MnF3 [Pm-3m] by DFT (PBE) → crystal density 3.22 g/cc, energy above the convex hull of competing phases -92 meV atom⁻¹, cohesive energy of the solid 4.29 eV per atom, density of states at the Fermi level 0.14 per eV per atom; vs measured: MnF3 (C2/c): cohesive energy 4.12 eV per atom (heats of formation); MnF3 (triclinic, distorted rhombohedral, P-1): density 3.66 g/cm³ (powder, X-ray diffraction)
Ag2ZrF8 [C2/m] by r2SCAN meta-GGA → crystal density 3.97 g/cc, cohesive energy of the solid 4.17 eV per atom
Ra2MgUO6 [R-3m] by r2SCAN meta-GGA → crystal density 8.40 g/cc, energy above the convex hull of competing phases 42 meV atom⁻¹, cohesive energy of the solid 5.91 eV per atom
Zr5GeSb3 [Cmcm] by r2SCAN meta-GGA → crystal density 7.66 g/cc, energy above the convex hull of competing phases 117 meV atom⁻¹, cohesive energy of the solid 5.22 eV per atom, density of states at the Fermi level 0.56 per eV per atom